DFT results

orthorhombic VFeCoO5 (space group Pnma, #62) by r²SCAN+U → modulus of elasticity in shear 41 GPa, elastic modulus 109 GPa
tetragonal FeAgBr4 (space group P-42c, #112) by r²SCAN+U+rVV10 → net spin moment 0.0 μB per atom